formula	symmetry	case	method	maximum host-atom displacement [Å]
TaNb6In	Pm-3	neutral N interstitial, 32-atom cell	r²SCAN	0.327
Ga2AlBAs4	Cm	neutral Cu in an interstitial position (Cu_i), 48 atoms per supercell	r²SCAN	0.676
Mg2Hf2Ti	I4/mmm	neutral H in an interstitial position (H_i), 25 atoms per supercell	r²SCAN	0.061
Ba4Au3Al	Pmm2	neutral Al-on-Au antisite (AlAu) (site 2 of 3), 32 atoms per supercell	r²SCAN	0.241
ordered In0.2Ga0.8P0.4Sb0.6	R3m	neutral interstitial P (P_i), 30 atoms per supercell	GGA-PBEsol	0.848
Sc6Sb2As3Te	C2/m	neutral Sc interstitial, 36-atom cell	r²SCAN	0.395
rock-salt PbS	-	neutral Li in an interstitial position (Li_i), 32 atoms per supercell	r²SCAN	0.324
Ga6NAs4Sb	Cm	neutral interstitial Ga (Ga_i), 36 atoms per supercell	r²SCAN	1.204